r2SCAN+rVV10 run on a free-standing (110) film of 8 cation layers cut from monoclinic (P21/c) ZrO2, at -1.5% biaxial strain, bare (remark: not checked against measurements; the k-mesh can miss a band edge) finished: mean ionization potential (IP) of the top and bottom surfaces = 5.98 eV, E_ea averaged over the two sides = 1.83 eV, calculated energy band gap (counting any surface states) = 4.14 eV
DFT-r2SCAN run on a-InGaZnO4 (cooling rate 3 K/ps), O atom (bonded to 2 In, 1 Ga and 1 Zn; to 2 In and 1 Ga without the defect; 2.10 Å from the defect) at an O vacancy holding two H (charge 0; as two H on metals; the missing O was bonded to 2 In and 1 Zn; nearest metals In at 2.0 Å, In at 2.1 Å, Zn at 2.2 Å, Ga at 2.9 Å and Zn at 3.3 Å) (remark: not checked against measurements; a learned potential made the glass; with the core hole its sign may differ) finished: initial-state ΔBE(O 1s) vs. the O mean in the defect-free film = 0.28 eV, ΔE_B(O 1s, initial state) with respect to the same site in the defect-free cell = 0.39 eV
HISS run on interstitial oxygen in amorphous gallium zinc oxide (Ga:Zn = 5:1), site where the 0 charge state forms a peroxide anion, each O coordinated to two Ga, at 1.94 and 2.03 Å for one O and 1.91 and 2.08 Å for the other (remark: a learned potential made the glass; not checked against measurements, and a related check on crystals missed; one site in one model) finished: E_CBM - E(2−/0) = 2.24 eV, E(2−/0) - E_VBM = 2.15 eV
r2SCAN-D4//PBE0-D3(BJ) run on the gas-phase reaction AlEt3 + H2O → AlEt2(OH) + C2H6 (remark: not checked against measurements; the reactants first form a complex; the barrier from the reactants' complex may be much higher) finished: H_TS − ΣH(separated reactants) at 298 K, one step = -34.8 kJ mol⁻¹
ωB97X-D3(BJ) run on the gas-phase abstraction GeCl2 + H → GeCl + HCl finished: d(H–Cl) of the new bond in the second product = 1.28 Å, BO_Mayer(H–Cl) of the new bond in product 2 = 0.99
scalar-relativistic Hartree-Fock run on isolated neutral V–Kr atom pair, lowest-energy state found, separate α and β spatial orbitals (remark: unlike r2SCAN's) finished: 2M_S at R = 1.8 Å = 3, 2M_S at R = 2.8 Å = 3, 2M_S at R = 3 Å = 3
r2SCAN on r2SCAN+rVV10 geometries run on Ru(0001)-(2×2) with 0.25 ML of O in hcp sites, surface Ru atom (bonded to O and 9 Ru, and to Sn of the adsorbate; 1.1 Å below the adsorbate-free surface's top heavy atom; one of 2 alike) beside reacted Sn(NMe2)4 (split into C6H18N3Sn (on Ru) and C2H6N (on Ru)), at a coverage of 0.99/nm² (remark: other products may be lower) finished: ground-state QTAIM charge of Ru = 0.11 e, Bader charge on core-ionised Ru, counting the hole's positive charge = -0.19 e
PBE0-D3(BJ)//ωB97X-D3(BJ) run on gas-phase dissociation MeSH → CH2SH + H, parent molecule: methanethiol (remark: not checked against measurements) finished: D_0 = 3.87 eV
LAK on r2SCAN geometries run on amorphous In-Ga-Zn-O (In:Ga:Zn = 2:1:2), O atom (bonded to 3 In and 1 Zn at 1.89 to 2.29 Å), pristine, quenched model 1 (remark: such values missed their lab check; a learned potential made the glass; the sign means little, as η is near 1) finished: C_Q(¹⁷O) = -1.28 MHz
harmonic transition-state theory on RPBE//rev-vdW-DF2 run on H-transfer step from adsorbed RhH(PF3)2 to the Rh(111) surface, RhH(PF3)2* → Rh(PF3)2* + H* finished: log₁₀(k_−1/s⁻¹), reverse step, per site with θ = 1 for each reacting adsorbate, T = 300 °C = 12.3
DFT-PBEsol run on superlattice built from repeated rutile TiO2/GeO2 (100) bilayers, 5 + 1 cation layers per period, relaxed at zero stress, P2/m, referred to the ideal rutile unit cell axes (remark: not checked against measurements) finished: lattice parameter a = 4.573 Å, lattice constant b = 4.568 Å, cell length c = 2.926 Å, volume per formula unit = 30.56 Å³, largest deviation of α, β or γ from 90° = 0.2 °
scalar-relativistic r2SCAN run on isolated neutral V–Cu atom pair, energetically most favorable electronic state identified finished: E(HOMO) at a distance of 1.8 Å = -3.77 eV, E(HOMO) at a distance of 2 Å = -3.83 eV
rev-vdW-DF2 run on elementary step SiClN(C(CH3)(NCH3))(CH3)* → SiCl* + Me-amd* on the silicon-terminated (111) surface of NiSi2, Me-amd: N,N'-dimethylacetamidinate (remark: this method missed its lab check) finished: transition-state energy relative to the adsorbed reactant = 0.88 eV
rev-vdW-DF2 with HSE06 band edges run on zinc-blende BP (space group F-43m), interstitial Mg, with the pure elements as reservoirs (remark: a lower state may be missing; not checked against measurements) finished: defect formation enthalpy with the Fermi energy at midgap = 5.32 eV, thermodynamically stable charge state at E_F = E_VBM + E_g/2 = 2 e
r2SCAN+rVV10 run on epitaxial Re strained to the in-plane lattice of Mo(110) (remark: this method missed its lab check on wetting) finished: energy cost per film atom of growing monolayer 1 from strain-free bulk metal (negative when wetting is favoured) = 0.19 eV, energy cost per atom of growing monolayer 2 from strain-free bulk metal = 0.19 eV, energy cost per atom of growing monolayer 3 from strain-free bulk metal = 0.21 eV, energy per unit area to cover the bare substrate with one monolayer taken from the bulk metal = 0.44 J m⁻², mean adatom binding energy in the first ML, gas-phase atom reference (positive = bound) = 7.77 eV, E_buried − E_overlayer per film atom, for the first monolayer under the top substrate layer = 0.05 eV
rev-vdW-DF2 run on CH2CH adspecies on the Si termination of C54 TiSi2(111) (remark: this method missed its lab check) finished: energy of formation from CH4(g) and H2(g) = 1.76 eV
RPBE//rev-vdW-DF2 run on elementary step SiBr2(CH3)2* + * → SiBr2CH3* + CH3* on Mo(110) (remark: the path may rise further; only an estimate, as no saddle converged; further bonds break past the saddle; the top lies below the separated reactants or products) finished: E_TS relative to the gas-phase reactant = 0.42 eV
B2GP-PLYP-D3(BJ)//ωB97X-D3(BJ) run on gas-phase dissociative ionization e⁻ + AlBr3(OMe2) → AlBr2(OMe2) + Br⁺ + 2 e⁻ (remark: not checked against measurements) finished: thermochemical threshold E_th(0 K) = 16.21 eV
HSE06 + one-dimensional multiphonon theory run on diamond (C), substitutional Ni dopant (NiC), net magnetization 0 μB (q = +2), 1 μB (q = +1) (remark: such values missed their lab check badly, and real capture can be far faster) finished: direct non-radiative multiphonon capture cross-section for holes at 300 K, defect initially in charge state +1 = 4.4e-18 cm², direct non-radiative multiphonon capture cross-section for holes at 150 K, defect initially in charge state +1 = 6.2e-19 cm², direct non-radiative multiphonon capture cross-section for holes at 450 K, defect initially in charge state +1 = 9.7e-18 cm², hole capture coefficient C_p at 300 K by direct multiphonon capture, initial charge state +1 = 6.5e-11 cm³/s, activation energy of the hole capture cross section near 300 K for charge state +1 = 0.06 eV
transition-state theory on optB88-vdW//r2SCAN+rVV10 run on bare TiN(100) surface, reaction Ru(tmm)(CO)3 → Ru(tmm)(CO)2* + CO* (Ru(tmm)(CO)3 = tricarbonyl(trimethylenemethane)ruthenium) at a full inhibitor layer of aniline (bound by aniline → C6H6N* + ½ H2; 4.5 per nm²), less one molecule per cell,, 1.78 nm² surface unit cell, gas-phase pressure of 10 Pa (remark: not checked against measurements; from a constrained structure, not a true saddle; with estimated vibrations) finished: Arrhenius activation energy E_a with the adsorbed state as initial state, T = 250 °C = 0.84 eV, base-10 logarithm of the unimolecular rate constant from the adsorbed state in s⁻¹ at 250 °C = 5.0, log10 of the backward rate constant (s⁻¹) at 250 °C = 8.7, log10 of forward reaction events per site per second at 250 °C, disregarding the reverse reaction = -4.6
CCSD(T)//ωB97X-D3(BJ) run on gas-phase DEA reaction CoF2Cl + e⁻ → CoF2⁻ + Cl (remark: not checked against measurements; spin-contaminated) finished: thermochemical threshold E_th(0 K) = 0.12 eV
collision-limit rate theory on ωB97M-V//ωB97X-D3(BJ) run on gas-phase ligand-exchange reaction ZrF4 + BH3 → ZrHF3 + BH2F (remark: not checked against measurements; no saddle was found, and the real rate may be far lower) finished: log10 P_rxn per collision (upper limit, 100 °C, high-P limit) = -8.4, log10 P_rxn per collision (upper limit, 200 °C, high-P limit) = -6.4, log10 P_rxn per collision (upper limit, 300 °C, high-P limit) = -5.1, log10 P_rxn per collision (upper limit, 400 °C, high-P limit) = -4.2
a collision-limit estimate on CCSD(T)//PBE0-D3(BJ) run on gas-phase reaction [Sc(NHMe)3]2 → 2 Sc(NHMe)3 (remark: not checked against measurements) finished: log10 of an upper bound on the high-pressure rate constant in s⁻¹ at 200 °C = -10.4, log10 of an upper bound on the high-pressure rate constant in s⁻¹ at 300 °C = -5.1, log10 of an upper bound on the high-pressure rate constant in s⁻¹ at 400 °C = -1.3
DFT-HSE06 run on wurtzite AlN, Si-for-N substitution (SiN), charge 0, spin 1/2, about C1 symmetry, nucleus: Al with 3 N at 1.85 to 1.89 Å and 1 Si at 2.26 Å, 2.26 Å from the atom with the most spin (remark: the isotropic part lacks core polarization) finished: isotropic ²⁷Al HFCC = 92.1 MHz, ²⁷Al anisotropic hyperfine constant b (A∥ = a + 2b) = 16.5 MHz
r2SCAN+rVV10 run on a-SiCN:H with 39 at.% H (modeled as Si36N22C28H54), one H2 molecule (remark: not checked against measurements; the glass is a bond-switching model; in some cells what the saddle joins is unconfirmed, or the top is approximate, as no saddle converged) finished: permeation energy barrier ΔE_perm (top of the easiest pathway through the glass, with the free gas as zero), median value for 5 cells = 0.14 eV, ZPVE-corrected permeation energy barrier (top of the easiest percolation path through the glass, free gas taken as zero, median over 5 cells) = 0.22 eV, migration barrier from the lowest-energy site to the highest saddle point on the most favorable path through the glass, median across 5 simulation cells = 0.26 eV, zero-point-corrected migration barrier (maximum along the most favorable pathway through the glass, referenced to the deepest site, median of 5 simulation cells) = 0.28 eV
r2SCAN+rVV10 run on freestanding (110)-oriented HfO2 thin film 4 cation layers thick, cut from the ferroelectric orthorhombic Pca2_1 phase, c as the polar axis, unpassivated (remark: not checked against measurements) finished: tensile (+) or compressive (−) surface stress along the cell's 5.04 Å axis = -3.07 N/m, in-plane surface stress normal to the 5.04 Å lattice vector (positive = tensile) = 0.95 N/m, shear surface stress abs(f_12) (axis 1 along the 5.04 Å lattice vector) = 0.01 N/m
DFT-PBEsol run on Te-doped polar orthorhombic HfO2 (Pca2₁) with Te on 3.12% of cation sites, stress-free, Hf31TeO64 SQS supercell, one configuration finished: average clamped static dielectric constant = 23.2, static dielectric tensor component ε_11 at fixed strain, with 1 along the long axis a = 21.2, static dielectric constant along b at fixed strain = 25.6, κ along the polar axis c (static, fixed strain) = 22.8
HSE06 ΔSCF on r2SCAN+rVV10 geometries run on dehydrated amorphous SiO2 with strained, exposed Si sites and 1.4 free OH/nm², Si atom (bonded to 3 O and C, and to O of the surface) of intact adsorbed Si(nPr)(OMe)3, at a coverage of 0.69/nm² (remark: not checked against measurements; one small patch, and a learned potential made the glass; the surface is metastable, as it has a lower form) finished: core-level Si 2p3/2 binding-energy shift (relative to Si bonded to 3 O and C in gaseous Si(nPr)(OMe)3) = 1.56 eV
RPBE on rescaled rev-vdW-DF2 geometries run on Ni in place of one W atom in the top plane of the W(110) surface (remark: the same calculation in rev-vdW-DF2 missed its lab check on pure metals) finished: formation energy of substitutional Ni with respect to elemental solid W and ferromagnetic bulk Ni = 0.05 eV, segregation energy E_seg with respect to the same type of site at a depth of 4.4 Å (negative if this site is favoured) = -1.00 eV
RPBE//PBE0-D3(BJ) run on the gas-phase reaction SiI3N(CH3)2 → SiIN(CH3)2 + I2 (remark: not checked against measurements) finished: enthalpy change for the reaction at 298 K = 207.1 kJ mol⁻¹
DFT-r2SCAN run on amorphous In-Ga-Zn-O (In:Ga:Zn = 1:3:2), O atom (bonded to 1 In, 1 Ga and 1 Zn; 3.11 Å from the defect) at an O vacancy holding two H (charge 0; as two H on metals; the missing O was bonded to 2 In, 1 Ga and 1 Zn; nearest metals In at 1.6 Å, Ga at 1.8 Å, Zn at 2.7 Å, In at 3.3 Å and Ga at 3.8 Å) (remark: not checked against measurements; a learned potential made the glass; the structure isn't a minimum in HSE06; includes a lasting rearrangement of the glass; with the core hole its sign may differ) finished: initial-state ΔBE(O 1s) vs. the O mean in the defect-free film = 0.05 eV, ΔE_B(O 1s, initial state) with respect to the same site in the defect-free cell = 0.10 eV
ωB97X-D3(BJ) run on gaseous MgCl(NMe2), name: chloro(dimethylamido)magnesium finished: R_Mg–Cl = 2.182 Å, R_Mg–N = 1.882 Å, chlorine–magnesium–nitrogen angle = 180 °